Calculated properties

crystal; system; functional; remark; result
the reaction MoO2Cl2* → MoOCl2* + O* on Mo(321) precovered with 5.4 Si per nm²; 1.11 nm² cell; harmonic transition-state theory on r2SCAN+rVV10//rev-vdW-DF2; "the same calculation in rev-vdW-DF2 missed its lab check on clean surfaces' barriers; it may split as it lands; may be too fast, as any rise to the separated fragments isn't counted"; "log10 of the rate constant of the forward reaction in s⁻¹ at 200 °C 8.0; log10 of the rate constant of the forward reaction in s⁻¹ at 300 °C 8.8; log10 of the rate constant of the forward reaction in s⁻¹ at 400 °C 9.3"
dissociation of adsorbed N2 into 2 adsorbed N atoms on Ir(100); -; harmonic transition-state theory on optB88-vdW//rev-vdW-DF2; the same calculation in rev-vdW-DF2 missed its lab check on barriers; "log10 of the rate constant of the forward reaction in s⁻¹ at 200 °C -0.7; log10 of the rate constant of the forward reaction in s⁻¹ at 300 °C 1.4; log10 of the rate constant of the forward reaction in s⁻¹ at 400 °C 2.9; log10 k_b (s⁻¹ per site, unit coverages) at 300 °C 5.2; log10 of the reactive sticking coefficient at 300 °C -8.3"
CH3CH2OH* → CH3CH2O* + H* on Ru(0001) precovered with 2.9 CH2CHCH2/nm²; 1.02 nm² cell; harmonic transition-state theory on rev-vdW-DF2; this method missed its lab check on clean surfaces' barriers; "log10 of the rate constant of the forward reaction in s⁻¹ at 200 °C 9.1; log10 of the rate constant of the forward reaction in s⁻¹ at 300 °C 9.6; log10 of the rate constant of the forward reaction in s⁻¹ at 400 °C 10.0; log10 k_b (s⁻¹ per site, unit coverages) at 300 °C 2.8"
H transfer from adsorbed CH3OH to the surface, leaving adsorbed CH3O, on Rh(111) already bearing 1.9 MeCp ligands per square nanometer; 1.57 nm² cell; harmonic transition-state theory on r2SCAN+rVV10//rev-vdW-DF2; "the same calculation in rev-vdW-DF2 missed its lab check on clean surfaces' barriers; the slab's lower magnetic state isn't used"; "log10 of the rate constant of the forward reaction in s⁻¹ at 200 °C 7.1; log10 of the rate constant of the forward reaction in s⁻¹ at 300 °C 7.8; log10 of the rate constant of the forward reaction in s⁻¹ at 400 °C 8.3; log10 k_b (s⁻¹ per site, unit coverages) at 300 °C 5.9"